CaAlSiH (P3m1) by AFQMC on cohesion (with the RPA's size correction) => AFQMC atomization energy per atom 3.54 eV atom⁻¹, fraction of the cohesive energy due to electron correlation 35 %
ScAl(BO3)2 (R-3) by AFQMC on cohesion (with the RPA's size correction) => AFQMC atomization energy per atom 6.778 eV atom⁻¹, fraction of the cohesive energy due to electron correlation 28 %